| Crystal | Space group | Case | Theory | Remark | Result |
|---|---|---|---|---|---|
| m-phase HfO2 (P21/c) containing calcium at 3.12% and molybdenum at 3.12% of all cations | - | zero stress, one Hf30CaMoO64 special quasirandom structure (SQS) | DFT (PBEsol) | not checked against measurements | energy relative to the polar Pca21 phase -54.5 meV per formula unit |
| Ru(CO)4 adsorbed on the Al/Ru termination of RuAl(110) | - | - | detailed balance with unit sticking on RPBE//rev-vdW-DF2 | the same calculation in rev-vdW-DF2 missed its lab check on binding energies; a bond is so stretched that an adsorbate may be little more than its pieces; a ligand is bound by another atom than usual | log10 of the desorption rate constant in s⁻¹ (200 °C) -12.4; log10 of the desorption rate constant in s⁻¹ (300 °C) -6.6; log10 of the desorption rate constant in s⁻¹ (400 °C) -2.6 |
| wurtzite GaN with In on 16.7% of the cation sites | - | (0001) film at 0% biaxial strain, one quasi-random Ga40In8N48 cell, uniform polarization reversal through the layered hexagonal structure | HSE06 on r²SCAN+rVV10 geometries | - | calculated band gap (at the transition state) 2.81 eV |
| bare (100) surface of TiN | - | ordered monolayer of the carboxylic acid C8H8O2 (R-COOH → RCOO* + ½ H2, R = benzyl), molecules packed at 3.2 per nm², 2 to a cell | optB88-vdW on rev-vdW-DF2 geometries | not checked against measurements | reaction energy per molecule (from the uncoated surface and the gas, negative if favourable) -3.00 eV |
| β-Si3N4(0001) with surface densities of 6.0 nm⁻² for OH and 6.0 nm⁻² for NH | - | gain peak (mostly the antisymmetric deformation of CH3 bonded to N; the 3rd highest in wavenumber of 3 such) in the infrared difference spectrum (after less before, reacting groups only, field normal to the surface, 20 cm-1 line width) of the step O-H* + Hf(NMe2)4 → O-Hf(NMe2)3* + HNMe2, 1.5 nm² supercell | r²SCAN+rVV10 | not checked against measurements; the product may have lower forms | infrared intensity gained (per cell, as that of one line of the same height) 8.7 km/mol |
| α-quartz silica | #154 | arsenic substituting for silicon neighboring carbon substituting for oxygen (As(Si)–C(O)), lowest-energy structure taken separately for each charge | HSE06 hybrid DFT | the supercell may bias an open shell's anisotropy; not checked against measurements | lowest principal value of the elastic dipole (positive if it expands the crystal) (charge 0) -6.2 eV; middle principal value of the elastic dipole (positive if it expands the crystal) (charge 0) 5.8 eV; highest principal value of the elastic dipole (positive if it expands the crystal) (charge 0) 14.1 eV |
| a-Ga-Zn-O (cation ratio Ga:Zn = 5:1) | - | O atom (bonded to 3 Ga; 3.14 Å from the defect) at interstitial H (charge -1; as a hydroxyl; nearest metals Ga at 2.3 Å, Ga at 2.6 Å, Ga at 2.7 Å, Zn at 3.0 Å and Ga at 3.2 Å) | HSE06 on r²SCAN geometries | such values missed their lab check; a learned potential made the glass; metals trap two of the electrons; includes a lasting rearrangement of the glass | quadrupole coupling C_Q of ¹⁷O 5.65 MHz |
| Mo(CO)6 on fluorinated wurtzite ZnO(10-10) with 11.9 F/nm² | - | 0.75 intact molecules per nm² | r²SCAN+rVV10 | the surface is metastable, as it has a lower form | net Bader charge on the adsorbate 0.01 e; vacuum level shift on adsorption -0.32 eV |
| bixbyite indium oxide | - | titanium substituting for indium neighboring a native oxygen interstitial (Ti(In)–O(i)), charge +2, spin 1/2, on the In site with 6 O at a mean 2.19 Å, about C1 symmetry, nucleus: Ti with 7 O at 1.91 to 2.13 Å, part of the defect, 2.13 Å from the atom with the most spin | HSE06 hybrid DFT | - | net spin on the atom (in its Voronoi cell) -0.017 electrons; net s spin on the atom (in its PAW sphere) -0.001 electrons; net p spin on the atom (in its PAW sphere) -0.002 electrons; net d spin on the atom (in its PAW sphere) -0.017 electrons |
| hydroxylated monoclinic HfO2(001), with 7.6 bridging OH per nm² | - | surface Hf atom (bonded to 6 O, and to F of the adsorbate; 0.9 Å below the adsorbate-free surface's top heavy atom; one of 2 alike) beside reacted F2 (split into 2 × F (on Hf)), coverage 0.95 per nm² | HSE06 ΔSCF on r²SCAN+rVV10 geometries | its lab check passed, but had no case like this; its calibration, in a metal, may not carry over; other products may be lower; less sure for a transition metal in a compound | core-level Hf 4f7/2 binding energy (from the vacuum level of the adsorbate-free surface, calibrated to one measured line) 21.26 eV |
| amorphous In-Ga-Zn-O (In:Ga:Zn = 10:1:1) | - | O atom (bonded to 3 In and 1 Ga at 1.87 to 2.34 Å), quenched sample no. 7, free of defects | r²SCAN with semicore states | such values missed their lab check; a learned potential made the glass | quadrupole coupling C_Q of ¹⁷O -2.70 MHz |
| the reaction Si3H8* → SiH3SiH2SiH2* + H* on Si-terminated CoSi2(111) precovered with 4.0 (Cp) per nm² | - | 1.49 nm² cell | optB88-vdW//rev-vdW-DF2 | the same calculation in rev-vdW-DF2 missed its lab check on clean surfaces' barriers; the layer has a lower arrangement that the search missed; the clean surface's cell may differ in width; the clean surface's value is doubtful | energy of the transition state less that on the clean surface, both relative to the gas 0.87 eV |
| aluminum phosphide (AlP) | #216 | Cd on Al's site at the P core of the 30° Shockley partial, Burgers vector 1/6⟨112⟩, line along ⟨110⟩, glide plane (111), core structure: glide set, with its core atoms paired along the line, one defect per 15.5 Å of line | r2SCAN meta-GGA | not checked against measurements | transition level above the bulk valence band (0/-1, in the bulk) 0.22 eV |
| uncoated θ-TaN(0001) whose outermost layer is Ta | - | ordered monolayer of the carboxylic acid C9H18O2 (R-COOH → RCOO* + ½ H2, R = octyl), molecules packed at 5.38 per nm², 2 to a cell | rev-vdW-DF2 | not checked against measurements; the uncoated surface has a lower, rebuilt form; a carboxylate has bent over, and binds through its carbon too | reaction energy per molecule (from the uncoated surface and the gas, negative if favourable) -3.38 eV; reaction energy per area (from the uncoated surface and the gas, negative if favourable) -18.2 eV/nm² |
| HF-treated Al2O3(1-102) (alpha phase, bare before treatment, 0.8 molecules adsorbed per nm²) | - | surface unit cell of 1.22 nm² | r²SCAN+rVV10 | from a provisional projection | mean F-Al ICOHP (added F bonded to 1 Al) -6.89 eV; mean F-Al bond order ICOBI (added F bonded to 1 Al) 0.52 |
| niobium diboride (NbB2) | #191 | antimony substituting for niobium (Sb(Nb)) | PBEsol on r²SCAN geometries | not checked against measurements | solution energy (against bulk Sb and bulk Nb) 7.39 eV |
| 4H-silicon carbide | #186 | magnesium substituting for silicon neighboring magnesium substituting for silicon (Mg(Si)–Mg(Si)), 4H polytype, charge 0, spin 2, on the hexagonal site of Si and the quasi-cubic site of Si, about C1 symmetry, nucleus: C with 3 Si at 1.82 to 1.84 Å and 1 Mg at 2.08 Å, 3.21 Å from the atom with the most spin | r²SCAN on HSE06 geometries | a state with opposed spins is lower; the ground state is unsure | net spin on the atom (in its Voronoi cell) 0.195 electrons |
| bare (111)-oriented rhodium surface | - | surface Rh atom (bonded to 9 Rh, and to Si of the adsorbate; 0.1 Å above the adsorbate-free surface's top heavy atom) beside the adsorbed product of the step SiMe3(NMe2) → SiMe3* + NMe2*, adsorbate coverage of 1.01 per nm² | r²SCAN on r²SCAN+rVV10 geometries | the product may have lower forms | Bader charge of Rh (ground state) -0.49 e; Bader charge of Rh (with the core hole, counting its charge) -0.53 e |
| an N vacancy near the interface of SiO2 on GaN(1-100) | - | 0.5 Å into the GaN from interface 1, at a site bonded to 3 Ga + 1 Si | HSE06 hybrid DFT | one site in one model; the carrier is trapped on other atoms nearby; this method missed its lab check | isotropic Ga-69 hyperfine coupling of the atom with the most spin (charge state 0) 3633.2 MHz |
| vacancy-containing HfO2, antipolar o-phase (Pbca), 3.12% of O lattice sites unoccupied without compensation | - | clamping: polar-phase (001) plane at -2% biaxial strain, orientation: lowest in energy for this phase, cell: Hf32O62 | r²SCAN+rVV10 | - | effective coordination number of Hf 6.6; mean bond length of Hf 2.132 Å; effective coordination number of O 3.4; mean bond length of O 2.130 Å |
| interstitial Mo in amorphous ZrO2 | - | charge +6 e, most stable site in each amorphous cell, cell-averaged | r2SCAN meta-GGA | a learned potential made the glass | Bader charge of Mo 2.83 e; net spin moment 0.0 μB |
| diamond-cubic germanium | - | aluminum on a lattice site (Al(Ge)), defect charge -1, -43m point symmetry, lattice constant taken from experiment | HSE06 hybrid DFT | - | mean distance from Al to 4 Ge neighbours (for the defect's Al, 64-site cell, one k-point) 2.441 Å |
| Al4Sb3As | P-43m | Gd on Al's site, an ordered alloy | HSE06 hybrid DFT | - | only stable charge 0.00 e |
| PF3* → PF2* + F* on the Ni/Si-terminated NiSi(010) surface (lattice parameters b < a < c) | - | - | harmonic transition-state theory on r²SCAN+rVV10//rev-vdW-DF2 | the same calculation in rev-vdW-DF2 missed its lab check on barriers | log10 of the forward rate constant in s⁻¹ (200 °C) 7.3; log10 of the forward rate constant in s⁻¹ (300 °C) 8.3; log10 of the forward rate constant in s⁻¹ (400 °C) 8.9; log10 of the backward rate constant in s⁻¹ (300 °C, per site at unit coverages) -2.3; log10 of the reaction probability per collision from the gas (300 °C) 0.0 |